Calculated properties

LC-ωPBE-D3(BJ)/SMD//B3LYP-D4 predicts that Si–O bond cleavage in Si(OH)F2-OSiH3 (a cluster model of SiO2) by HF in aqueous solution (3 further explicit waters, etchant at 1 mol/L, associative path) (remark: this method missed its lab check; the change with temperature is unreliable) has a decadic logarithm of the Eyring–Polanyi rate per bond in s⁻¹ at 80 °C with etchant at 1 mol dm⁻³ of 5.7.
r²SCAN-D4/SMD//B3LYP-D4 predicts that the aqueous cleavage of the Si-O bond of Si(OH)2F-OSiH3 (a cluster model of SiO2) by OH⁻ (1 further explicit water, etchant at 1 mol/L, associative path) (remark: this method missed its lab check; the change with temperature is unreliable; with so few waters the separated reactants lie too high, so the etchant seems too reactive) has a decadic logarithm of the Eyring–Polanyi rate per bond in s⁻¹ at 80 °C with etchant at 1 mol dm⁻³ of 5.6.
r²SCAN-D4/SMD//B3LYP-D4 predicts that the aqueous cleavage of the Si-C bond of Si(OH)3-CH2OH (a cluster model of a low-k film, as made or after a plasma) by OH⁻ (3 further explicit waters, etchant at 1 mol/L, associative path) (remark: this method missed its lab check; the change with temperature is unreliable) has a decadic logarithm of the Eyring–Polanyi rate per bond in s⁻¹ at 80 °C with etchant at 1 mol dm⁻³ of -4.5.
r²SCAN-D4/SMD//B3LYP-D4 gives the reaction of H2O2 with Al(OH)2(H2O)–OAl(OH)2(H2O) (model compound for Al2O3) in water that cleaves the Al–O linkage but not the reagent's O–O bond (3 further explicit waters, etchant at 1 mol/L, a path on which the metal first binds the new group) (remark: this method missed its lab check; the change with temperature is unreliable; the metal has fewer neighbors than in many solids, so may react far more easily than its film; the metal may hold too few waters; ωB97M-V's barriers on metals are below measured ones; forms with a further bridge, which can be much lower, were left out) a decadic logarithm of the Eyring–Polanyi rate per bond in s⁻¹ at 80 °C with etchant at 1 mol dm⁻³ of 5.5.